Calculated properties

Q: What does r2SCAN give for CuGa2PSe2 [I-4m2]?
A: The D_calc is 5.099 g/cm³, the ⟨dNN⟩ is 2.379 Å, the a-axis length is 3.898 Å, the unit cell dimension c is 16.80 Å and the ⟨d⟩ from the Ga site to its 4 NNs is 2.403 Å.

Q: What does r2SCAN give for Ni12AlSb3 [P4/mmm]?
A: The D_calc is 9.365 g/cm³, the ⟨dNN⟩ is 2.549 Å, the a-axis length is 3.662 Å, the unit cell dimension c is 14.50 Å and the ⟨d⟩ from the Sb site to its 12 NNs is 2.599 Å.